DFT results

A B–Ga defect pair (B_Si–Ga_Si) in 4H-SiC (4H polytype, charge -1, spin 1/2, on the hexagonal site of Si and the hexagonal site of Si, about C1 symmetry, nucleus: Si with 4 C at 1.89 to 1.90 Å, 1.89 Å from the atom with the most spin) was studied in HSE06 (remark: the isotropic part lacks core polarization), where its ²⁹Si isotropic hyperfine coupling constant equals 24.5 MHz and its axial component b of the ²⁹Si hyperfine tensor (A∥ = a + 2b) equals -1.44 MHz.